Calculated properties

unsupported (111) nanosheet comprising 6 cationic layers of orthorhombic Pca21-Hf0.5Zr0.5O2, polar axis c, Hf and Zr in alternate planes, with 1 × (OH⁻ added on the positive face and H⁺ added on the negative face), doped with 2 N for O and 1 O vacancy per 45 Å² cell, dopants in the outermost cation layer at the polarization's negative face by one-shot HSE06 on r2SCAN+rVV10 orbitals and geometries (remark: not checked against measurements; includes a lasting rearrangement of the host; sensitive to the arrangement of H; the k-mesh can miss a band edge) => IP of the P+ surface 6.91 eV, ionization energy (IE) at the face with negative polarization charge 6.58 eV, electron affinity (positive polarization face) 2.13 eV, EA (negative polar face) 1.79 eV, calculated Eg (counting any surface states) 4.79 eV
unsupported (101) nanosheet comprising 6 cationic layers of orthorhombic Pca21-ZrO2, polar axis along c, 3 H2O adsorbed on each surface and 1 H⁺ transferred from the positive to the negative surface per 37 Å² cell by r2SCAN+rVV10 (remark: the same calculation in HSE06 missed its lab check; sensitive to the arrangement of H; the k-mesh can miss a band edge) => ionization energy (IE) from the bulk VBM at the face with positive polarization charge 5.45 eV
unsupported (100) nanosheet comprising 6 cationic layers of orthorhombic Pca21-ZrO2, clean 1×2 slab, polar direction c, 1 V_O and 1 substitutional Ca on Zr sites per 51 Å² cell, dopants in cation layer 2 (surface = 1) by r2SCAN+rVV10 (remark: not checked against measurements; the k-mesh can miss a band edge) => depth of the valence band maximum below the vacuum level of the face near the dopants 8.11 eV, energy from the valence band maximum to the vacuum level at the far face 7.58 eV, E_vac − E_CBM at the surface near the dopants 4.12 eV, electron affinity Eea of the film face away from the dopants 3.59 eV, calculated Eg (counting any surface states) 3.99 eV
unsupported (111) nanosheet comprising 6 cationic layers of m-HfO2 (P21/c), yttrium doping in the second cation plane, 2 Y in place of Hf plus 1 O vacancy per 49 Å², bare surfaces by r2SCAN+rVV10 (remark: not checked against measurements; the k-mesh can miss a band edge) => depth of the valence band maximum below the vacuum level of the face near the dopants 6.34 eV, energy from the valence band maximum to the vacuum level at the far face 7.18 eV, E_vac − E_CBM at the surface near the dopants 2.56 eV, electron affinity Eea of the film face away from the dopants 3.39 eV, calculated Eg (counting any surface states) 3.79 eV
unsupported (111) nanosheet comprising 6 cationic layers of m-HfO2 (P21/c), bare surfaces, 1 Al_Hf paired with 1 H_i per 49 Å² of cell area, dopants in the surface cation layer by one-shot HSE06 on r2SCAN+rVV10 orbitals and geometries (remark: not checked against measurements; the k-mesh can miss a band edge) => depth of the valence band maximum below the vacuum level of the face near the dopants 7.40 eV, energy from the valence band maximum to the vacuum level at the far face 7.93 eV, E_vac − E_CBM at the surface near the dopants 1.71 eV, electron affinity Eea of the film face away from the dopants 2.24 eV, calculated Eg (counting any surface states) 5.69 eV
a free-standing (010) film of 7 cation layers cut from β (C2/m) Ga2O3, indexed on a 12.2 × 3.0 × 5.8 Å cell, bare by r2SCAN+rVV10 (remark: the same calculation in HSE06 missed its lab check; the k-mesh can miss a band edge) => bulk-referenced ionization potential (average of the two surfaces) 8.46 eV
unsupported (010) nanosheet comprising 6 cationic layers of orthorhombic Pca21-Hf0.5Zr0.5O2, polar axis c, Hf and Zr in alternate planes, 2×1 cell, bare, doped with 1 Sr for Hf and 1 O vacancy per 53 Å² cell, dopants in the second cation layer by one-shot HSE06 on r2SCAN+rVV10 orbitals and geometries (remark: not checked against measurements; the k-mesh can miss a band edge) => depth of the valence band maximum below the vacuum level of the face near the dopants 8.12 eV, energy from the valence band maximum to the vacuum level at the far face 8.88 eV, E_vac − E_CBM at the surface near the dopants 2.70 eV, electron affinity Eea of the film face away from the dopants 3.46 eV, calculated Eg (counting any surface states) 5.42 eV
vacuum-separated HfO2 (001) slab containing 6 cation planes and constructed from the tetragonal structure (space group P42/nmc), indexed in a 3.6 × 3.6 × 5.2 Å basis, double-sided NH3 adsorption, 1 per side per 25 Å² cell by HSE06 on r2SCAN+rVV10 geometries (remark: not checked against measurements; the film left that phase as it relaxed, and what it became depends on the search; sensitive to the arrangement of H; the k-mesh can miss a band edge) => ionisation energy (mean of both faces) 5.98 eV